{"formula": "NbTa3Mg4N8", "sg": "R-3m", "xc": "r2SCAN meta-GGA", "product of resistivity and electron mean free path along the least favourable axis [×10⁻¹⁶ Ω m²]": 43.5}
{"formula": "BiF4", "sg": "I4/mmm", "xc": "r2SCAN+rVV10", "energy separation ΔE to the next valence band [eV]": 1.19}
{"formula": "OsLu2LiO6", "sg": "P21/c", "xc": "r2SCAN meta-GGA", "theoretical direct gap Eg^dir [eV]": 1.22, "theoretical fundamental gap including spin–orbit effects [eV]": 1.09}
{"formula": "W2BiSmO9", "sg": "Pnma", "xc": "r2SCAN shifted to the HSE06 gap", "refractive index at 589 nm for light polarized along a": 2.16, "real part of the refractive index for E ∥ b at 589 nm": 2.26, "index of refraction for c-polarized light (589 nm)": 2.17}
{"formula": "SnIn2Ir", "sg": "Cmcm", "xc": "r2SCAN meta-GGA", "real dielectric function ε1(633 nm)": 0.41, "imaginary part of the dielectric constant at a wavelength of 633 nm": 26}
{"formula": "Pt2IrNi", "sg": "Cmmm", "xc": "r2SCAN meta-GGA", "Ni 3d partial density of states at the Fermi level per eV per Ni atom": 0.64, "Ir 5d partial density of states at the Fermi level per eV per Ir atom": 1.00, "Pt 5d partial density of states at the Fermi level per eV per Pt atom": 0.56}
{"formula": "bismuth titanium niobate (Bi3TiNbO9)", "sg": "I4mm", "xc": "HSE06 hybrid DFT", "theoretical energy band gap [eV]": 2.99, "measured": "Bi3TiNbO9 (Cmc21): band gap = 3.1 eV"}
{"formula": "Sc3GeC", "sg": "Pm-3m", "xc": "r2SCAN meta-GGA", "reflectance at 450 nm [%]": 41, "reflectance at 550 nm [%]": 44, "reflectance at 633 nm [%]": 44, "reflectance at 650 nm [%]": 44}
{"formula": "NbIBrCl2", "sg": "Immm", "xc": "r2SCAN+rVV10 shifted to the HSE06 gap", "refractive index at 589 nm for light polarized along a": 2.92, "real part of the refractive index for E ∥ b at 589 nm": 2.66, "index of refraction for c-polarized light (589 nm)": 2.50}
{"formula": "aluminum monoselenide (AlSe)", "sg": "C2/m", "xc": "HSE06 hybrid DFT", "theoretical energy band gap [eV]": 1.98}
{"formula": "HgTl2GeCl6", "sg": "P-1", "xc": "r2SCAN+rVV10", "VBM-referenced center of mass of the occupied Ge 4s partial DOS [eV]": -6.14, "Ge 4p PDOS per atom integrated over occupied states": 1.5, "Cl 3p PDOS per atom integrated over occupied states": 5.5, "VBM-referenced center of mass of the occupied Cl 3p partial DOS [eV]": -2.94}
{"formula": "PtMg4Y", "sg": "Pmma", "xc": "r2SCAN meta-GGA", "stiffness coefficient c11 [GPa]": 76.6, "stiffness coefficient c12 [GPa]": 50.1, "stiffness coefficient c13 [GPa]": 37.9, "stiffness coefficient c22 [GPa]": 76.0, "stiffness coefficient c23 [GPa]": 40.7, "stiffness coefficient c33 [GPa]": 103}
{"formula": "Sn4In4Sr", "sg": "P42/nmc", "xc": "r2SCAN meta-GGA", "interband part of Im ε(ω) at a photon energy of 0.5 eV": 85, "interband part of Im ε(ω) at a photon energy of 0.75 eV": 106, "interband part of Im ε(ω) at a photon energy of 1 eV": 95, "interband part of Im ε(ω) at a photon energy of 1.25 eV": 79, "interband part of Im ε(ω) at a photon energy of 1.5 eV": 64, "interband part of Im ε(ω) at a photon energy of 2 eV": 33}
{"formula": "In5CuNiLa", "sg": "Imm2", "xc": "r2SCAN meta-GGA", "interband part of Im ε(ω) at a photon energy of 3 eV": 18, "interband part of Im ε(ω) at a photon energy of 5 eV": 6.5}
{"formula": "WMn2Pt9", "sg": "P4/mmm", "xc": "r2SCAN meta-GGA", "average Bader volume of W [Å^3]": 12.4, "average Bader volume of Mn [Å^3]": 9.8, "average Bader volume of Pt [Å^3]": 16.6}
{"formula": "Ba2RhIrN2", "sg": "Pmmm", "xc": "r2SCAN meta-GGA", "G [GPa]": 45.5, "modulus of elasticity in tension [GPa]": 119, "Poisson's ratio ν": 0.31, "D_calc [g/cm^3]": 8.01, "bulk modulus [GPa]": 98.9, "Ranganathan–Ostoja-Starzewski anisotropy index": 2.7}